Simulation summary

[TASK on r²SCAN geometries] GaN (P63mc) with Mn on 2.78% of the Ga sites (1.2×10²¹ cm⁻³), periodic array of neutral dopants, at the undoped r2SCAN lattice, site symmetry 3m, no spin-orbit coupling (remark: not checked against measurements; the valence band edge is ill-defined): centroid of the minority-spin Mn d resonance in the conduction band, measured from the valence band maximum = 4.67 eV, bottom of the minority-spin Mn d level in the conduction band above the valence band edge = 4.38 eV, upper edge of the minority-spin Mn d resonance in the conduction band relative to the VBM = 5.15 eV, fractional occupation of the conduction-band Mn d level in the minority spin channel = 0.0 %, percentage of the minority-spin Mn d level in the conduction band residing on the Mn atom = 76 %